orthorhombic BaCu2Se2
functional: an optimally tuned hybrid (PBE-based, with a spin-orbit correction)
min. direct gap minus E_g (optimally tuned hybrid DFT): 0.00 eV